Formula	Functional	Remark	ΔG (700 K, 1 bar) [kJ/mol]
gas-phase reaction WCl5(NHMe2) → WCl5 + HNMe2	ωB97M-V//PBE0-D3(BJ)	this method missed its lab check; spin-orbit coupling is treated only roughly	7
gas-phase reaction InF3(SMe2) → InF3 + Me2S	ωB97M-V//PBE0-D3(BJ)	this method missed its lab check	19